r2SCAN+rVV10//rev-vdW-DF2 gives the formation of MoO* and NH* from MoO(NH)* on the Mo/N-terminated (001) facet of β-phase Mo2N (remark: this method puts whole depositions too far uphill) a reaction energy with each species adsorbed separately of 1.12 eV.
optB88-vdW//rev-vdW-DF2 predicts that the elementary step Ta(CH3O)3(NH2)* → Ta(CH3O)3(NH)* + H* on the N-terminated (10-11) surface of ε-phase TaN (remark: this method puts whole depositions too far uphill) has a reaction energy with each species adsorbed separately of -0.85 eV.
rev-vdW-DF2 predicts that the reaction MoO2Br* → MoOBr* + O* on Si-terminated tetragonal MoSi2(112) (remark: this method puts whole depositions too far uphill; the surface itself rearranges) has a reaction energy with each species adsorbed separately of -0.10 eV.
optB88-vdW//rev-vdW-DF2 predicts that splitting of Mo(CH3)Cl3* into co-products MoCl3* and CH3* on the (110) face of molybdenum (remark: this method puts whole depositions too far uphill; a bond is so stretched that an adsorbate may be little more than its pieces) has a reaction energy with each species adsorbed separately of 0.23 eV.
rev-vdW-DF2 predicts that the reaction Co(EtCp)2* + H* → Co(EtCp)* + EtCpH* on Si-terminated CoSi2(111) (EtCpH: 1-ethylcyclopentadiene) (remark: this method puts whole depositions too far uphill) has a reaction energy with each species adsorbed separately of -1.40 eV.
optB88-vdW//r2SCAN+rVV10 predicts that the reaction O-H* + HfCp(NMe2)3 → O-Hf(C5H5)(NMe2)2* + HNMe2 (HfCp(NMe2)3 = (cyclopentadienyl)tris(dimethylamido)hafnium) at a full inhibitor layer of butylamine (bound by BuNH2 + OH* → C4H10N* + H2O; 4.2 per nm²) on a-HfO2 slab with 6.7 surface OH per nm² (1.19 nm² cell) (remark: not checked against measurements; a surface atom is drawn up, over an unknown barrier; one patch of a glass that a learned potential made; the separated products may be too high) has an overall reaction energy, separated reactants to separated products of 1.45 eV.
RPBE//r2SCAN+rVV10 gives the etch step HCl(g) → Cl (on 1 Ga) + H (on 1 N) (HCl splitting its H-Cl bond, starting over Ga and N) on pristine GaN(10-10) (0.99 nm² cell) (remark: not checked against measurements) a product energy relative to the separated reactants of -2.49 eV.
rev-vdW-DF2//r2SCAN+rVV10 predicts that the reaction [C2H3O2]* + Ru(acac)2(CO)2 → [C2H3O2]Ru(acac)2(CO)* + CO (Ru(acac)2(CO)2 = bis(acetylacetonato)dicarbonylruthenium) at a full inhibitor layer of acetic acid (bound by AcOH + OH* → C2H3O2* + H2O; 3.4 per nm²) on a-SiO2 slab with 4.1 surface OH per nm² (1.45 nm² cell) (remark: not checked against measurements; one patch of a glass that a learned potential made; the separated products may be too high; the slab has a lower form) has an overall reaction energy, separated reactants to separated products of 0.75 eV.
rev-vdW-DF2//r2SCAN+rVV10 gives the etch step (*Si)2SiCl2 + F2(g) → (*Si)SiCl2F + *SiF (F2 breaking the Si-Si back bond; once the site has reacted with 1 Cl2) on Si(111) whose top-layer Si atoms each carry one Cl (1.15 nm² cell) (remark: not checked against measurements; an adsorbed atom starts beneath the surface; includes the strain of a crowded layer; other bonds change too) a reaction energy relative to the separated reactants of -7.19 eV.
RPBE//rev-vdW-DF2 gives the reaction SiI* → I* + Si* on Ni/Si-terminated NiSi(010) (axes b < a < c) (remark: not checked against measurements) a reaction energy with each species adsorbed separately of 0.11 eV.
rev-vdW-DF2 gives the reaction WO2Cl2* + SiH3* → WO2Cl* + SiH3Cl* on Si-terminated tetragonal WSi2(112) (remark: this method puts whole depositions too far uphill) a reaction energy with each species adsorbed separately of 0.43 eV.
optB88-vdW//r2SCAN+rVV10 gives the reaction N-H* + MoCl5 → N-MoCl4* + HCl at a full inhibitor layer of butanoic acid (bound by nPrCOOH + NH2* → C4H7O2* + NH3; 4.3 per nm²), less one molecule per cell, on amorphous Si3N4 with 4.3 NH2 and 4.3 NH per 100 Å² of surface (1.16 nm² cell) (remark: not checked against measurements; its edge-sharing tetrahedra may be unusually reactive; one patch of a glass that a learned potential made; the separated products may be too high; the slab has a lower form) an overall reaction energy, separated reactants to separated products of 0.76 eV.
r2SCAN+rVV10//rev-vdW-DF2 gives the reaction Ru(C2H5)Cp(CO)* → Ru(C2H5)(CO)* + (Cp)* on Ru(10-15) (remark: this method puts whole depositions too far uphill) a reaction energy with each species adsorbed separately of -0.48 eV.
r2SCAN+rVV10 predicts that the reaction MoO2Cl2 → MoO2Cl* + Cl* at a full inhibitor layer of benzotriazole (bound by benzotriazole → C6H4N3* + ½ H2; 5.0 per nm²) on clean TiN(100) surface (1.78 nm² cell) (remark: not checked against measurements) has a reaction energy to the adsorbed products, relative to the separated reactants of 0.63 eV.
r2SCAN+rVV10//rev-vdW-DF2 predicts that the reaction Co(CO)* → Co* + CO* on Co/Si-terminated CoSi(100) precovered with 9.4 SiCl per nm² (1.17 nm² cell) (remark: this method puts whole depositions too far uphill; the layer rearranges into a higher form than its reference, and a lower one may exist; the slab's lower magnetic state isn't used) has a reaction energy with each species adsorbed separately of 0.05 eV.
RPBE//rev-vdW-DF2 predicts that the reaction Rh(acac)3* → Rh(CH3C(O)CHC(CH2)O)(acac)2* + H* on Rh(111) precovered with 15.9 Si per nm² (1.57 nm² cell, acac: acetylacetonate) (remark: this method puts whole depositions too far uphill) has a reaction energy with each species adsorbed separately of 1.46 eV.
r2SCAN+rVV10//rev-vdW-DF2 predicts that ScCl2* → ScCl* + Cl* on Al/Sc-terminated Al3Sc(111) (remark: this method puts whole depositions too far uphill) has a reaction energy with each species adsorbed separately of 0.91 eV.
rev-vdW-DF2 on r2SCAN+rVV10 geometries predicts that the reaction Si-N + H2 → Si-H + H-N of one molecule with one Si-N bond in amorphous SiCN:H with a hydrogen content of 39 at.% (simulation cell Si36N22C28H54) (lowest found in a search over such bonds) (remark: the same calculation in r2SCAN+rVV10 missed its lab check on reaction energies; the glass is a bond-switching model) has an energy of reaction from the separated gas molecule and glass, negative when energetically favored of -0.67 eV.
r2SCAN+rVV10//rev-vdW-DF2 predicts that the reaction CNH* → CN* + H* on Ni(111) (remark: not checked against measurements) has a reaction energy with each species adsorbed separately of -0.34 eV.
RPBE//rev-vdW-DF2 predicts that dissociation of adsorbed CH2NH2 into CHNH2* and H* on Al-terminated θ-CuAl2(001) (remark: not checked against measurements) has a reaction energy with each species adsorbed separately of 0.04 eV.
optB88-vdW//rev-vdW-DF2 predicts that the reaction SiIN(C(CH3)(NCH(CH3)2))(CH(CH3)2)* → iPr-amd* + SiI* on Si-terminated NiSi2(111) (iPr-amd: N,N'-diisopropylacetamidinate) (remark: not checked against measurements) has a reaction energy with each species adsorbed separately of -0.10 eV.
rev-vdW-DF2 gives the elementary step P2* → 2P* on the Ir(111) surface (remark: not checked against measurements) a reaction energy with each species adsorbed separately of -1.22 eV.
PBE0-D3(BJ) on r2SCAN+rVV10 geometries predicts that the reaction Si-O + H2 → Si-H + H-O of one molecule with one Si-O bond in non-crystalline Si2N2O (at one 1.68 Å bond picked for a low product, with the attacked Si bonded to 3 O and 1 N, and the leaving O to 2 Si at an angle of 89° to the bond) (remark: the same calculation in r2SCAN+rVV10 missed its lab check on reaction energies; a learned potential made the glass; other bonds change too) has an energy of reaction from the separated gas molecule and glass, negative when energetically favored of -0.23 eV.
r2SCAN+rVV10 predicts that the reaction CH3O3S* + H2 → MeSO3H + H* at a full inhibitor layer of methanesulfonic acid (bound by MeSO3H + OH* → CH3SO3* + H2O; 3.6 per nm²) on a-Al2O3 slab with 7.2 surface OH per nm² (1.11 nm² cell) (remark: this method missed its lab check on layers' densities and losses; one patch of a glass that a learned potential made; the reference surface relaxed to a lower form; the slab has a lower form) has a reaction energy to the adsorbed products, relative to the separated reactants of 1.47 eV, an overall reaction energy, separated reactants to separated products of 2.71 eV and an energy required to desorb the gaseous product of 1.24 eV.